Calculated properties

crystal	symmetry	system	method	remark	result
a-InGaO (In:Ga = 1:1)	-	O atom (bonded to 1 In and 2 Ga; to 2 In and 1 Ga without the defect; 1.44 Å from the defect) at an O vacancy (charge +2; the missing O was bonded to 1 In and 2 Ga; nearest metals Ga at 1.9 Å, Ga at 2.1 Å, In at 2.4 Å, In at 3.4 Å and In at 3.6 Å)	DFT-r2SCAN	not checked against measurements; a learned potential made the glass; without the cell's charged background, about 0.2 eV higher per unit of positive charge; with the core hole its sign may differ	initial-state O 1s core-level binding energy shift relative to the O average in the defect-free film 0.44 eV; initial-state O 1s core-level shift (CLS) from the same atom's binding energy in the pristine structure 0.90 eV
P-4m2 phase of InAlP2 with germanium substituted for 3.12% of its indium atoms (3.4×10²⁰ dopants per cm³)	-	ordered-alloy model without spin-orbit coupling, periodic arrangement of neutral dopant atoms, undoped bulk r2SCAN cell dimensions	TASK on r2SCAN geometries	not checked against measurements	calculated VBM-referenced mean energy of the in-gap impurity band (IB) for minority spin 2.25 eV; calculated E_bottom(in-gap impurity band, minority spin) − E_VBM 1.98 eV; calculated top of the minority-spin in-gap impurity band relative to the VBM 2.36 eV; minority-spin in-gap impurity band filling 3 %; Ge site-projected character of the minority-spin impurity band (IB) within the bandgap 27 %; degree of localisation of the minority-spin in-gap impurity band on the atoms neighbouring Ge 40 %
non-crystalline In–Ga–Zn oxide with [In]:[Ga]:[Zn] = 3:1:1	-	In atom (bonded to 5 O; 3.00 Å from the defect) at interstitial H (charge -1; as H on metal; nearest metals In at 1.8 Å, In at 2.3 Å, In at 2.7 Å, In at 3.0 Å and Ga at 3.2 Å)	DFT-r2SCAN	such values missed their lab check, which had only other elements; a learned potential made the glass; usually not the lowest form at this charge	¹¹⁵In nuclear quadrupole coupling constant (C_Q) 106 MHz; electric field gradient asymmetry parameter 0.82
the reaction CHC(O)CHCC* + O* → CCCHC(C)O* + OH* on Rh(100)	-	-	optB88-vdW//rev-vdW-DF2	not checked against measurements	reaction energy E_rxn, non-interacting separate adsorbates 0.01 eV
the aqueous oxidation of the Si-H bond of Si(OSiH3)3-H (a cluster model of silicon's native oxide) by Cl2	-	3 further explicit waters, etchant at 1 mol/L, one-step oxidation	PBE0-D3(BJ)/SMD//B3LYP-D4	this method missed its lab check	activation free energy at 25 °C (largest rise from the reactants or any earlier minimum) 62.5 kJ mol⁻¹; log10(k_Eyring/s⁻¹) per bond at 25 °C with 1 mol/L etchant 1.8
a-InZnO (In:Zn = 5:1)	-	O atom (neighbours Zn at 1.95 Å (which has 4 O), In at 2.14 Å (6 O), In at 2.15 Å (5 O), In at 2.47 Å (6 O)), pristine structure from quench run 1, 1 eV line broadening, absolute energy scale set by the measured peak of ZnO	r2SCAN with a full core hole	such values missed their lab check; a learned potential made the glass	O K-edge onset energy (σ = 0.25 Mb) 531.45 eV; O K-edge XAS centroid (528–548 eV) 538.51 eV; location of the 1st of 3 maxima in the O K-edge absorption cross-section 533.4 eV; O K-edge absorption peak energy (2nd of 3 peaks) 536.2 eV; O K-edge XANES peak position (peak 3 of 3) 540.3 eV
wurtzite GaN	P63mc	Mn on Ga's site next to interstitial Li, charge +1, spin 2, about C1 symmetry, nucleus: Ga with 4 N at 1.89 to 2.01 Å and 1 Li at 2.33 Å, 3.4 Å from the atom with the most spin	DFT-HSE06	the isotropic part lacks core polarization	⁶⁹Ga principal hyperfine coupling constant (smallest in magnitude) 16.2 MHz; ⁶⁹Ga principal hyperfine coupling constant (second largest in magnitude) 16.6 MHz; ⁶⁹Ga A-tensor eigenvalue of largest magnitude 19.3 MHz
interstitial W atom in OSG (SiCOH) with two methyl groups per three Si atoms	-	most stable site in each amorphous cell, cell-averaged	DFT-r2SCAN	not checked against measurements; the glass is a bond-switching model	ε(2+/1+) − Ev 1.31 eV; ε(1+/0) − Ev 2.60 eV